Q: What does DFT (r2SCAN) give for a zirconium–hydrogen defect pair (Zr$_{\mathrm{La}}$–H$_{\mathrm{i}}$) in hexagonal La$_2$O$_3$ (space group P$\bar{3}$m1) (charge 0, C1 but nearly Cs symmetry, atom: the defect's H, with 6 La and 6 O as neighbours) (remark: the structure may be metastable in r2SCAN)?
A: The Einstein frequency along the stiffest axis (all other atoms fixed) is 1058 cm^-1, the ν̃_E (intermediate-stiffness axis, all other atoms fixed) is 907 cm^-1 and the ν̃_E (softest axis, all other atoms fixed) is 785 cm^-1.

Task: estimate the LAK on r²SCAN geometries result for an O atom (bonded to 4 In at 2.09 to 2.42 Å) in amorphous mixed oxide of indium, gallium and zinc in the atomic proportions 3:2:1 (quenched structure 4, no defects) (remark: such values missed their lab check; a learned potential made the glass).
Answer: oxygen-17 quadrupolar coupling C_Q 2.89 MHz

Task: estimate the binary-encounter-Bethe (BEB) theory on G0W0 levels//ωB97X-D3(BJ) result for gaseous C2H5 (name: ethyl radical) (remark: not checked against measurements).
Answer: electron energy at which the ionization cross section peaks 72 eV

Q: What does PBEsol ΔSCF on r²SCAN+rVV10 geometries give for a C atom (bonded to 2 H, C and Ru) of intact adsorbed RuCpEt(CO)2 on hydroxylated monoclinic ZrO$_2$ ($\bar{1}$11) facet with 4.5 μ-OH groups per nm² (adsorbate coverage of 0.75 per nm²) (remark: not checked against measurements)?
A: The core-level C 1s binding-energy shift (relative to C bonded to 2 H, C and Ru in gaseous RuCpEt(CO)2) is -0.19 eV.

Q: What does rev-vdW-DF2 give for an ordered monolayer of the aminosilane C15H36N2Si (O-H* + R-SiMe2(NMe2) → O-SiMe2R* + HNMe2, R = 11-aminoundecyl) on OH-saturated 4H-SiC(0001), each outermost Si carrying one OH (surface density 2.44 molecules per nm², 1 in each cell) (remark: on the hexagonally stacked one of this polytype's two terraces)?
A: The gauche defect count of the molecular tails is 0 per cell, the average number of bonds between adsorbate and surface, N$_b$ is 1 per molecule and the Si_ads–O_surf bond distance is 1.68 Å.

Task: estimate the DFT (r2SCAN) result for substitutional O on the P site at the In-core undissociated 60° dislocation in InP (space group F$\bar{4}$3m) (Burgers vector 1/2⟨110⟩, line along ⟨110⟩, glide plane (111), core structure: glide set, with a 5/7 ring and a single period, one defect per 16.7 Å of line).
Answer: distance between O and its closest neighboring atom at the core, charge +1 2.28 Å, Löwdin atomic charge of O at the dislocation core (defect charge state +1) -0.72 e, distance of the lowest-energy site from the dislocation core centre, charge state +1 3.6 Å and percentage excess in Voronoi volume, in the pristine core, at its preferred site in charge state +1 -4.7 %

Q: What does r²SCAN+rVV10 give for the band of the Ge-Si stretch of SiH2 bonded to C and Ge (one mode per cell) at the reacting site after the step SiH3CH3(g) → SiH2CH3* + H* (at neighbouring atoms of two dimers in one row (bare Ge and bare Ge)) on clean Si(001)-2×1 (2.4 nm² cell) (remark: not checked against measurements; the product may have lower forms)?
A: The IR band intensity per simulation cell (electric field along the surface normal) is 0.3 km/mol.

Q: What does DFT (r2SCAN) give for I trapped at a vacancy of Si in NiSi (space group Pnma) (I next to 6 Ni and 3 Si) (remark: not checked against measurements; the lowest interstitial has a host atom off its site, which may take a high barrier to reach; the small cell strains the interstitial, raising its energy)?
A: The E$_b$ of interstitial I to the vacancy (no ZPE, E$_b$ > 0 for attraction) is 4.40 eV and the interstitial I–vacancy binding energy including zero-point energy (positive = attractive) is 4.40 eV.

Q: What does PBE0-D3(BJ) on r²SCAN+rVV10 geometries give for the reaction Ga-O + H2 → Ga-H + H-O of one molecule with one Ga-O bond in Ga$_2$O$_3$ in the amorphous state (single typical site: bond length 1.84 Å, Ga under attack with 5 O neighbors, departing O with 3 Ga neighbors and angles to the bond of 99° and 129°) (remark: a learned potential made the glass; reducing the cations instead may be far more favourable; the attacked bond doesn't fully break)?
A: The calculated HOMO–LUMO gap of the transition-state cell at Γ is 4.45 eV and the calculated Γ-point band gap of the product supercell is 4.51 eV.

Task: estimate the rev-vdW-DF2 with HSE06 band edges result for interstitial P in MgZn3Se4 (space group P-43m) (an ordered alloy, with the pure elements as reservoirs) (remark: a lower state may be missing; not checked against measurements).
Answer: formation energy with the Fermi level at midgap 2.79 eV and lowest-formation-energy charge state at midgap 1 e

Q: What does DFT (r2SCAN) give for an O atom (bonded to 1 In and 2 Ga; 3.11 Å from the defect) at an O vacancy (charge 0; the missing O was bonded to 2 In and 2 Ga; nearest metals Ga at 1.7 Å, In at 1.9 Å, Ga at 2.6 Å, In at 2.7 Å and Ga at 3.6 Å) in amorphous mixed oxide of indium, gallium and zinc in the atomic proportions 2:3:1 (remark: not checked against measurements; a learned potential made the glass; with the core hole its sign may differ)?
A: The initial-state O 1s core-level binding energy shift relative to the O average in the defect-free film is -0.27 eV and the change in the atom's initial-state O 1s binding energy on introducing the defect is -0.15 eV.

Task: estimate the transition-state theory on HSE06-D3(BJ)//r²SCAN+rVV10 result for the reaction O-SiH2I* + H2O → O-SiH2(OH)* + HI (co-reactant's ligand exchange; following O-H* + SiH2I2 → O-SiH2I* + HI; the grafted Si is bonded to one O of the surface) on hydroxylated α-cristobalite SiO$_2$(101) with 4.9 single silanols per nm² (1.63 nm² simulation cell) (remark: r2SCAN+rVV10 missed its lab check on barriers).
Answer: log10 r (r in s⁻¹ per free site), from the gas phase at 1 Torr and 100 °C 1.5, log10 r (r in s⁻¹ per free site), from the gas phase at 1 Torr and 200 °C 1.4, log10 r (r in s⁻¹ per free site), from the gas phase at 1 Torr and 300 °C 1.3, log10 r (r in s⁻¹ per free site), from the gas phase at 1 Torr and 400 °C 1.2, log10 of the rate constant in s⁻¹ from the adsorbed state at 100 °C 3.8 and log10 of the rate constant in s⁻¹ from the adsorbed state at 200 °C 5.5

Q: What does hybrid DFT (HSE06) give for a nitrogen–phosphorus defect pair (N$_{\mathrm{O}}$–P$_{\mathrm{Si}}$) in HfSiO$_4$ (space group I4$_1$/amd) (charge +1, spin 1/2, about Cs symmetry, nucleus: N with 1 P at 1.63 Å and 2 Hf at 2.24 to 2.32 Å, part of the defect and with the most spin)?
A: The ¹⁴N isotropic hyperfine coupling constant is 24.7 MHz, the ¹⁴N anisotropic hyperfine constant b (A∥ = a + 2b) is 38.7 MHz, the ¹⁴N nuclear quadrupole coupling constant is 5.41 MHz, the η$_Q$ is 0.73, the Voronoi spin population of the atom is 0.838 electrons and the s-orbital spin population in the atom's PAW sphere is 0.019 electrons.

Q: What does LAK on r²SCAN geometries give for a Zn atom (bonded to 4 O at 1.89 to 2.24 Å) in amorphous In-Zn-O with In:Zn = 1:5 (quenched structure 4, no defects) (remark: such values missed their lab check; a learned potential made the glass)?
A: The C_Q(⁶⁷Zn) is 32.3 MHz.

Q: What does DFT (PBEsol) give for the band of the antisymmetric C-H stretch of CH3 bonded to N (the lower in wavenumber of 2 such; 2 modes per cell) at the reacting site after the step SiMe3(NMe2) → SiMe3* + NMe2* on bare GaAs(110) (1.4 nm² cell) (remark: not checked against measurements; the product may have lower forms)?
A: The IR band intensity per simulation cell (electric field along the surface normal) is 62 km/mol.

Task: estimate the G0W0@ωB97X-D3(BJ)//ωB97X-D3(BJ) result for gaseous Pt(O2CH) (name: (formato)platinum) (remark: not checked against measurements).
Answer: IE of occupied level 1, numbered from the top with degenerate levels merged 9.0 eV, IE of occupied level 2, numbered from the top with degenerate levels merged 9.1 eV, IE of occupied level 3, numbered from the top with degenerate levels merged 9.4 eV, IE of occupied level 4, numbered from the top with degenerate levels merged 9.7 eV, IE of occupied level 5, numbered from the top with degenerate levels merged 9.9 eV and IE of occupied level 6, numbered from the top with degenerate levels merged 10.2 eV

Q: What does G0W0@ωB97X-D3(BJ)//ωB97X-D3(BJ) give for gaseous MoCl2(CO) (name: carbonyldichloromolybdenum) (remark: not checked against measurements; a ground state's spin is unsure)?
A: The IE of occupied level 13, numbered from the top with degenerate levels merged is 17.1 eV, the IE of occupied level 14, numbered from the top with degenerate levels merged is 17.1 eV, the IE of occupied level 15, numbered from the top with degenerate levels merged is 17.6 eV, the IE of occupied level 16, numbered from the top with degenerate levels merged is 20.4 eV, the IE of occupied level 17, numbered from the top with degenerate levels merged is 24.2 eV and the IE of occupied level 18, numbered from the top with degenerate levels merged is 24.4 eV.

Q: What does harmonic transition-state theory on r²SCAN+rVV10//rev-vdW-DF2 give for the H-abstraction step Mo((CH$_3$)$_3$CN)2(N(CH$_3$)$_2$)2* → Mo(CH$_3$C(CH$_2$)(CH$_3$)N)((CH$_3$)$_3$CN)(N(CH$_3$)$_2$)2* + H* on Mo(321) with a CH$_3$ precoverage of 5.4 per nm² (periodic surface cell of 1.67 square nanometres) (remark: the same calculation in rev-vdW-DF2 missed its lab check on clean surfaces' barriers; the layer rearranges into a higher form than its reference, and a lower one may exist; an adsorbed state may be short-lived; the search may have missed a lower arrangement of the layer; may be too fast, as any rise to the separated fragments isn't counted)?
A: The log10(k$_1$/s⁻¹), forward step, T = 200 °C is 8.4, the log10(k$_1$/s⁻¹), forward step, T = 300 °C is 9.2 and the log10(k$_1$/s⁻¹), forward step, T = 400 °C is 9.7.

Task: estimate the r²SCAN+rVV10 result for the etch step (*Ge)(*Si)SiF2 + F2(g) → (*Ge)SiF3 + *SiF (F2 breaking the Si-Si back bond; once the site has reacted with 1 F2) on fluorine-passivated Si$_{0.5}$Ge$_{0.5}$(100)-2×1 surface with a single F bonded to every dimer atom (at the Si that loses its 2.34 Å bond, starting from F at 1.59 and 1.59 Å, Si at 2.34 Å and Ge at 2.38 Å, 1.22 nm² surface cell) (remark: its k-points omit Γ, so the gap may be too wide; one random arrangement of the alloy).
Answer: calculated HOMO–LUMO gap of the thin slab before the step, including surface states 1.48 eV and calculated gap between the highest occupied and lowest unoccupied levels of the thin slab, surface states included, after the step and loss of any gaseous product 1.65 eV

Q: What does r²SCAN+rVV10 give for a 2-atom Re nanocluster on a single-layer 1T-HfS$_2$ nanosheet (remark: this method missed its lab check; reactions weren't searched for, so a lower one may exist)?
A: The energy difference E(surface bonds broken) − E(lowest intact form) is -2.32 eV.

Q: What does HSE06 on r²SCAN geometries give for an O atom (bonded to 3 In and 1 Zn; 3.21 Å from the defect) (the lower in coupling of 2 such) at an O vacancy with one H 2.2 Å away (charge -1; as H on metal; the missing O was bonded to 2 In and 1 Zn; the metals nearest to the vacant site are Zn at 1.7 Å, In at 2.0 Å, In at 2.4 Å, Zn at 2.9 Å and Ga at 3.5 Å) in amorphous mixed oxide of indium, gallium and zinc in the atomic proportions 2:1:2 (remark: such values missed their lab check; a learned potential made the glass; metals trap two of the electrons, and in HSE06 such forms are almost never as stable as charge +1; the sign means little, as η is near 1)?
A: The oxygen-17 quadrupolar coupling C_Q is 2.24 MHz.

Q: What does r²SCAN+rVV10 give for a 3-atom Zn cluster on TiN(111), with a full layer of O in the places of the next N (lowest heaped or upright form) (remark: the heaped form may be barely stable, or a saddle; an idealized termination)?
A: The shortest Zn-Zn internuclear distance in the cluster is 2.36 Å, the min. distance to a surface oxygen atom is 2.09 Å, the q$_B$(cluster) is 1.06 e, the cluster-projected net spin moment, Hirshfeld scheme is 0.5 μ_B and the energy to detach the cluster from the support with its shape held frozen (positive if bound) is 1.82 eV.

Task: estimate the r²SCAN on r²SCAN+rVV10 geometries result for an unsupported (100) nanosheet comprising 6 cationic layers of orthorhombic Pca21-HfO$_2$ (scandium substituted for hafnium in the outermost cation layer, 2 Sc and 1 oxygen vacancy per 51 Å² (1×2) cell, bare surfaces, polar axis along c) (remark: not checked against measurements).
Answer: solution energy of Sc taking up bixbyite Sc$_2$O$_3$ and giving off monoclinic HfO$_2$ -0.010 eV per Sc and Δ(E$_{vac}$,near − E$_{vac}$,far) on doping (faces near to and far from the dopants) -0.43 eV

Q: What does r²SCAN molecular dynamics give for one impact of a neutral 50 eV Ar atom on monolayer of WSe2 (incident along the normal, aimed at a point 0.1 Å from the middle of the widest gap between the top atoms, on a line that passes 1.81 Å from Se at the top and 1.94 Å from Se at the top, slab at 0 K, at the moment of the greatest force on the projectile) (remark: one trajectory, not a mean)?
A: The F$_{net}$ on the projectile is 15.9 eV/Å, the internuclear distance between the projectile and the closest Se atom is 1.94 Å, the vertical distance of the projectile below the host's top atom (negative above it) is -0.57 Å and the projectile kinetic energy is 34.41 eV.

Q: What does ωB97M-V/C-PCM//B3LYP-D4 give for HF-induced cleavage of the In-O bond in the In(OH)$_2$(H$_2$O)-OSn(OH)$_3$ cluster model of an In, Ga, Zn or Sn oxide (e.g. IGZO or ITO), in aqueous solution (3 added explicit waters, c(etchant) = 1 mol/L, via initial addition of the new group to the metal) (remark: this method missed its lab check; the metal has fewer neighbors than in many solids, so may react far more easily than its film; the metal may hold too few waters; ωB97M-V's barriers on metals are below measured ones; forms with a further bridge, which can be much lower, were left out)?
A: The Gibbs free energy barrier at 25 °C (largest rise from the reactants or any preceding minimum) is 44.1 kJ mol⁻¹ and the decadic logarithm of the Eyring–Polanyi rate per bond in s⁻¹ at 25 °C with etchant at 1 mol dm⁻³ is 5.1.

Task: estimate the DFT (r2SCAN) result for lattice diffusion of Ag in Cu (remark: this method missed its lab check).
Answer: E$_m$(Ag_Cu–V_Cu) 0.80 eV

Task: estimate the ωB97M-V//ωB97X-D3(BJ) result for the gas-phase oxidative addition Rh(acac)(cod) + CH4 → RhH(acac)(CH3)(cod) (acac: acetylacetonate, cod: 1,5-cyclooctadiene).
Answer: κ$_{Eckart}$ (highest TS, 100 °C) 1.8, κ$_{Eckart}$ (highest TS, 200 °C) 1.4, κ$_{Eckart}$ (highest TS, 300 °C) 1.3 and κ$_{Eckart}$ (highest TS, 400 °C) 1.2

Task: estimate the optB86b-vdW on r²SCAN geometries result for vacancy-mediated iron diffusion in Ru$_2$Al$_3$ (space group I4/mmm) (substitutional on the Al site, paired with an Al vacancy, chemical potentials limited by the elemental phases or spontaneous vacancy formation, competing compounds neglected) (remark: the same calculation in r2SCAN missed its lab check; an upper bound; diffusion in real samples may be far faster).
Answer: activation energy for diffusion including vacancy formation in the ruthenium-rich limit 2.53 eV and activation energy for diffusion including vacancy formation in the aluminum-rich limit 3.65 eV

Q: What does DFT (r2SCAN) give for interstitial-type O defect near the boundary of non-crystalline HfO$_2$ on non-crystalline InGaZnO$_4$ (4.5 Å deep in the amorphous InGaZnO$_4$ measured from interface #2, number of bonds: 2 to O for charge +2 e, 1 to In and 2 to Zn for charge -2 e) (remark: one site in one model; the glass itself may hold the carrier; not converged with the cell's size; the same calculation in HSE06 missed its lab check)?
A: The +1/0 trap level above the valence band edge of amorphous InGaZnO$_4$ is 0.54 eV.

Task: estimate the DD-RSH-CAM result for platinum substituting for magnesium in MgZn$_7$Se$_8$ (space group F$\bar{4}$3m) (atomically ordered alloy).
Answer: highest stable defect charge state 1 e

Q: What does DFT (r2SCAN) give for diffusion of Pd along the coincidence interface between Rh(111) and Ti-terminated TiN(111) (16:13 heterointerface supercell, azimuthal angle 13.9°, misfit strain of -0.4% and -0.4% accommodated in TiN) (remark: this method missed its lab check; an idealized interface; metastable, as the host can rebuild around the defect)?
A: The migration barrier of the Pd_Rh–V_Rh complex in the [$\bar{1}$01] direction is 1.79 eV and the migration barrier of the Pd_Rh–V_Rh complex in the [1$\bar{2}$1] direction is 1.79 eV.

Task: estimate the DD-r²SCAN result for Ga on In's site next to a vacancy of In in bixbyite In2O3 (space group Ia-3) (on the In site with 6 O neighbours at a mean 2.19 Å and the In site with 6 O neighbours at a mean 2.19 Å, net spin 0 μB at charge -1 and 1 μB at charge -2, in a metastable form at charge -1) (remark: a lower electronic state was found; one charge is never the lowest (negative U); one vibration describes it poorly; the host also self-traps holes; from an extrapolated curve; such barriers missed their lab check, and real ones can be far lower).
Answer: Marcus hole-capture barrier, q = -2 0.08 eV